Calculated properties

HISS predicts that Al_Sn in ZnSnGe2O7 (C2) (1 of 4 replaced) has a calculated width of the largest electronic gap close to EF of 4.389 eV, a calculated E_LUMO − E_HOMO of 0.534 eV, a total spin magnetic moment of the cell of 1 μB and a maximum site-projected spin moment of 0.260 μB.

BLYP gives Sn_Ga in YPd5Ga (P4/mmm) (1 of 4 replaced) a N(E) within ~0.4 eV of EF of 0.335 states/eV per atom.